Computed values

Task: estimate the r2SCAN+D3(BJ) result for AsSeF (space group P21) (remark: without LO-TO splitting).
Answer: highest-frequency Γ mode without LO–TO splitting 572 cm-1

Task: estimate the PET-MAD-S 1.6 (machine-learned potential) result for Sc2AuGe3 (space group P3m1).
Answer: single-crystal elastic constant C11 111.1 GPa, single-crystal elastic constant C12 117.2 GPa, single-crystal elastic constant C13 69.17 GPa, single-crystal elastic constant C33 95.53 GPa and single-crystal elastic constant C44 37.33 GPa

Task: estimate the HSE12s result for CN (space group Pnnm) (at 4 GPa) (remark: doubtful: the k-points may have missed a band edge, or a crossing of bands).
Answer: conduction-band effective mass 1.02 m_e

Q: What does TPSS give for SrAg6As2 (space group P4/mmm) (at 12 GPa)?
A: The DOS near EF (about ±0.2 eV) is 0.345 states/eV per atom.

Task: estimate the HSE06+D3(BJ) result for C10H8Cl2AgI2N2 (space group P-1) (-2.4% biaxial strain in the (001) plane).
Answer: V/N 13.1 Å³/atom

Task: estimate the PET-OMat-S (machine-learned potential) result for Ti2In3 (space group Fdd2).
Answer: formation energy per atom -0.05 eV atom⁻¹

Task: estimate the HSE06 hybrid DFT result for WTiCrC3 (space group P-6m2) (P-6m2 order with 0% unlike pairs).
Answer: total magnetic moment per atom 0.04 μ_B/atom

Q: What does r2SCAN meta-GGA give for Ti3AlN (space group Pm-3m) (+3% biaxial strain in the (111) plane, other dimensions held)?
A: The strain energy Es is 26.39 meV atom⁻¹ and the direction-averaged in-plane stress σip (positive for tension) is 9.636 GPa.